DFT results

- Ni3 Pt1 Si4 [Pmc2$_1$]: r2SCAN meta-GGA DOS within ~0.4 eV of E$_F$ 0.264 states/eV per atom
- Cl1 Mg1 P1 V1 [P4/mmm], (001) in-plane biaxial strain of -2.25%, no out-of-plane cell relaxation: DFT (PBE) (remark: doubtful) DOS within ~0.4 eV of E$_F$ 0.618 states/eV per atom